Calculated properties

Task: estimate the GGA-PBEsol result for GaAl4N5 in I-4.
Answer: transverse sound velocity v_t of the polycrystalline aggregate 5.476 km s⁻¹ and elastic-constant Debye temperature T_D 823.0 K